Formula	Symmetry	Case	Functional	Remark	Result	experiment
CuCdAlS3	Cm, no. 8	(001)-plane biaxial strain: +2%, cell clamped out of plane	MACE-MPA-0 (machine-learned potential)	-	lowest zone-center optical phonon frequency (negative if imaginary) 60.93 cm^-1	-
full-Heusler ScCo2Sn	-	(001)-plane biaxial strain: +3%, cell clamped out of plane	GGA-PBEsol	-	lowest zone-center optical phonon frequency (negative if imaginary) 158.4 cm^-1	-
Na2PbCdCl6	R3, no. 146	-	GGA-PBEsol	-	lowest zone-center optical phonon frequency (negative if imaginary) 59.04 cm^-1; one-third of the trace of the high-frequency dielectric tensor 3.506; long-wavelength index of refraction (isotropic average) 1.873; optical birefringence (extraordinary minus ordinary) 0.008	-
TaWSe3Te	P3m1	-	rVV10	-	lowest zone-center optical phonon frequency (negative if imaginary) 18.39 cm^-1	-
Pd2B	C2/m, no. 12	-	r²SCAN	-	lowest zone-center optical phonon frequency (negative if imaginary) 97.39 cm^-1	-
Zn3TeS2	I212121	-	HSE	-	lowest zone-center optical phonon frequency (negative if imaginary) 52.19 cm^-1	-
InGa3As3Sb	P3m1	-	GGA-PBEsol	-	lowest zone-center optical phonon frequency (negative if imaginary) 37.53 cm^-1	-
Na2Hf2O5	C2/m, no. 12	-	r²SCAN	-	lowest zone-center optical phonon frequency (negative if imaginary) 35.19 cm^-1; one-third of the trace of the high-frequency dielectric tensor 2.903; long-wavelength index of refraction (isotropic average) 1.704	-
AtCl3	Cmc21, no. 36	sheared by +1.8% between the [100] and [001] axes	rVV10	doubtful: it relaxed to a cell whose proportions differ from the given one's by over 8%	lowest zone-center optical phonon frequency (negative if imaginary) 39.23 cm^-1	-
BiNbO4 (bismuth orthoniobate)	I41/a, no. 88	-	SevenNet-0 (machine-learned potential)	-	lowest zone-center optical phonon frequency (negative if imaginary) 59.57 cm^-1	-
CaSc2Ni3	P4/mmm, no. 123	-	r²SCAN	-	lowest zone-center optical phonon frequency (negative if imaginary) 78.63 cm^-1	-
CaMgAsI	R-3m, no. 166	with the lattice vectors of CaMgSbI	rVV10	-	lowest zone-center optical phonon frequency (negative if imaginary) 33.08 cm^-1	-
orthorhombic perovskite potassium niobium oxide	-	under biaxial strain of +0.8% in the (010) plane	r2SCAN+D3(BJ)-ATM	-	lowest zone-center optical phonon frequency (negative if imaginary) -130.5 cm^-1; one-third of the trace of the high-frequency dielectric tensor 4.935; long-wavelength index of refraction (isotropic average) 2.221	unstrained KNbO3 (Amm2): electronic permittivity = 4.5 (single crystal, at 1060 nm, square of refractive index at 1.06 um), refractive index = 2.23
NbSnS2Se2	P-3m1, no. 164	under biaxial strain of +2.4% in the (0001) plane	HSE06+D3(BJ)	-	lowest zone-center optical phonon frequency (negative if imaginary) 38.89 cm^-1	-
SrCaCdTeO6	Cm, no. 8	-	MACE-MPA-0+D3(BJ) (machine-learned potential)	-	lowest zone-center optical phonon frequency (negative if imaginary) 40.40 cm^-1	-
Hg2Ge2Sb3As	C2, no. 5	-	r²SCAN	-	lowest zone-center optical phonon frequency (negative if imaginary) 18.41 cm^-1	-
In2BAs2Sb	Imm2, no. 44	-	GGA-PBEsol	-	lowest zone-center optical phonon frequency (negative if imaginary) 48.81 cm^-1	-
ZnBi2ZrO6	R3, no. 146	-	SevenNet-0 (machine-learned potential)	-	lowest zone-center optical phonon frequency (negative if imaginary) 74.96 cm^-1	-
Nb2PtAl3	P3m1, no. 156	-	r²SCAN	-	lowest zone-center optical phonon frequency (negative if imaginary) -53.98 cm^-1	-
NaLiSrSiO4	I-4, no. 82	under biaxial strain of -2% in the (001) plane	r2SCAN+D4	-	lowest zone-center optical phonon frequency (negative if imaginary) 149.4 cm^-1; one-third of the trace of the high-frequency dielectric tensor 2.817; long-wavelength index of refraction (isotropic average) 1.678; optical birefringence (extraordinary minus ordinary) 0.019	-
V5Zn	Cmmm, no. 65	-	GGA-PBEsol	-	lowest zone-center optical phonon frequency (negative if imaginary) 131.4 cm^-1	-
FrCsAgGaCl6	F-43m, no. 216	with the lattice vectors of FrCsAgInCl6	r²SCAN	-	lowest zone-center optical phonon frequency (negative if imaginary) 34.28 cm^-1; one-third of the trace of the high-frequency dielectric tensor 3.375; long-wavelength index of refraction (isotropic average) 1.837; optical birefringence (extraordinary minus ordinary) 0.000	-
B-tantalum(V) oxide	-	under an applied pressure of 6 GPa	r²SCAN	-	lowest zone-center optical phonon frequency (negative if imaginary) 87.36 cm^-1; one-third of the trace of the high-frequency dielectric tensor 5.211; long-wavelength index of refraction (isotropic average) 2.283	Ta2O5 (phase not stated) at ambient pressure: electronic permittivity = 4.8, refractive index = 2.27 (at 488 nm)
RbBaCO3F	P-6m2, no. 187	-	vdW-DF3-opt2	-	lowest zone-center optical phonon frequency (negative if imaginary) 30.65 cm^-1	-